[r²SCAN] w-aluminum nitride, complex of carbon at the nitrogen position and titanium at the aluminum position, defect charge of 0: q_Bader(N) averaged over 3 atoms 2.4 Å from the defect center = -2.18 e, q_Bader(Al) averaged over 3 atoms 2.4 Å from the defect center = 2.37 e, q_Bader(Al) averaged over 3 atoms 3.9 Å from the defect center = 2.40 e, q_Bader(N) averaged over 3 atoms 3.9 Å from the defect center = -2.40 e, N Bader charge (one atom, 4.0 Å from the defect center) = -2.40 e, Al Bader charge (one atom, 4.0 Å from the defect center) = 2.40 e
[r²SCAN on r²SCAN+rVV10 geometries] fluorinated (001) surface of monoclinic HfO2 with a bridging F coverage of 7.6 nm⁻², N atom (bonded to 2 H and C, and to Hf of the surface; donating an H bond to O) of intact adsorbed aniline, θ = 0.95 nm⁻² (remark: one of several forms of this termination; the surface is metastable, as it has a lower form): Bader charge on N in the ground state = -1.31 e, N Bader charge (core-hole state, incl. hole charge) = -1.28 e, core-hole-induced increase in the adsorbate's Bader electron count (overestimates CT) = 0.15
[r²SCAN] wurtzite gallium nitride (P6_3mc), complex of indium at the gallium position and zinc at the gallium position, defect charge of -1: N Bader charge (one atom, 3.4 Å from the defect center) = -1.61 e, q_Bader(Ga) averaged over 2 atoms 3.5 Å from the defect center = 1.61 e, Ga Bader charge (one atom, 4.0 Å from the defect center) = 1.62 e, q_Bader(Ga) averaged over 2 atoms 4.2 Å from the defect center = 1.61 e, Ga Bader charge (one atom, 4.5 Å from the defect center) = 1.61 e, Ga Bader charge (one atom, 4.6 Å from the defect center) = 1.61 e
[r²SCAN] m-zirconia, complex of nitrogen at the oxygen position and niobium at the zirconium position, charge 0, on the O site with 4 Zr at 2.15 to 2.27 Å, atom: N with 1 Nb at 1.95 Å and 3 Zr at 2.20 to 2.32 Å, part of the defect: ground-state Bader charge of N = -1.56 e
[r²SCAN] zincblende boron nitride, complex of beryllium at the boron position and carbon at the boron position, charge 0, atom: N with 1 C at 1.46 Å, 2 B at 1.56 to 1.57 Å and 1 Be at 1.68 Å, 1.5 Å from the defect: ground-state Bader charge of N = -1.80 e, shift in the QTAIM atomic charge of N from its value in the defect-free crystal = 0.39 e
[r²SCAN on r²SCAN+rVV10 geometries] NH/TiN(111) (1 ML, bulk-continuation N sites), surface N atom (bonded to 3 Ti; accepting an H bond from N; 0.1 Å above the adsorbate-free surface's top heavy atom) beside reacted NF3 (split into F2HN (with H from the slab, with no bond to the surface) and F (on Ti)), θ = 1.08 nm⁻² (remark: an idealized termination; other products may be lower): Bader charge on N in the ground state = -1.47 e, N Bader charge (core-hole state, incl. hole charge) = -1.28 e
[r²SCAN on r²SCAN+rVV10 geometries] (0001) surface of β-Si3N4 with NH2 and NH coverages of 6.0 and 6.0 nm⁻², surface N atom (bonded to H and Si, and to Zr of the adsorbate; accepting an H bond from N, donating an H bond to N; 0.1 Å above the adsorbate-free surface's top heavy atom) beside the adsorbed product of the step N-H* + Zr(NEtMe)4 → N-Zr(NEtMe)3* + HNEtMe, θ = 0.67 nm⁻² (remark: the product may have lower forms): Bader charge on N in the ground state = -1.81 e, N Bader charge (core-hole state, incl. hole charge) = -1.49 e